Computed values

At the GAM level, Ag1 In1 Sr3(001) surface (Cmcm) (11.3 Å thick film) (remark: doubtful: it includes the strain energy of another functional's geometry) shows a surface energy γ of 0.46 J/m².
At the PET-OMAD-S (machine-learned potential) level, S2 Sc6 Se3 Si1(010) surface (C2/m) (5.6 Å thick film) shows a surface energy γ of 1.13 J/m².
At the hybrid DFT (HSE06) level, Al3 Cu3 Ni2(101̄0) surface (P6̄2m) (11.2 Å thick film) (remark: doubtful: it includes the strain energy of another functional's geometry) shows a surface energy γ of 2.01 J/m².
According to DFT (r2SCAN), the (001) surface of NbNi4P2 (P42/mnm) (7.0 Å film) has a surface energy γ of 2.19 J/m².
According to r2SCAN+D3(BJ)-ATM+SOC, Au1 Ba2 P1(110) surface (Fm3̄m) (8.3 Å thick film) has a surface energy γ of 0.67 J/m².
At the DFT (r2SCAN) level, Mn1 Mo1 V2(110) surface (F4̄3m) (10.4 Å thick film) shows a surface energy γ of 3.09 J/m².
According to DFT (r2SCAN), B6 Ni3 Y2(010) surface (Cmmm) (8.6 Å thick film) has a surface energy γ of 2.90 J/m².
According to DFT (r2SCAN), Ag1 Al2 Co1(100) surface (I4̄m2) (5.5 Å thick film) has a surface energy γ of 1.69 J/m².
According to DFT (r2SCAN), Au1 Sc4 Se3(010) surface (P2/c) (7.7 Å thick film) has a surface energy γ of 1.31 J/m².
According to hybrid DFT (HSE06), the (100) surface of Ba4Sr3Ca2 (C2/m) (9.0 Å film) (remark: doubtful: it includes the strain energy of another functional's geometry) has a surface energy γ of 0.38 J/m².
At the SevenNet-l3i5 (machine-learned potential) level, Cr1 In1 O2(112̄0) surface (R3̄m) (9.0 Å thick film) shows a surface energy γ of 1.11 J/m².
At the HSE03 level, Hf1 N4 Nb1 Zr2(112̄0) surface (R3m) (7.9 Å thick film) (remark: doubtful: it includes the strain energy of another functional's geometry) shows a surface energy γ of 2.68 J/m².
At the hybrid DFT (HSE06) level, LiVSi₂O₆ clinopyroxene(110) surface (C2/c) (12.5 Å thick film) shows a surface energy γ of 0.79 J/m².
At the MACE-MPA-0 (machine-learned potential) level, Ag5 Zr1(100) surface (C2/m) (13.1 Å thick film) shows a surface energy γ of 0.90 J/m².
According to AM05, Ag1 Ba6 Mg5(010) surface (Cmmm) (9.0 Å thick film) (remark: doubtful: it includes the strain energy of another functional's geometry) has a surface energy γ of 0.61 J/m².
According to DFT (PBEsol), F3 Ni1(112̄0) surface (R3̄) (4.8 Å thick film) has a surface energy γ of 0.67 J/m².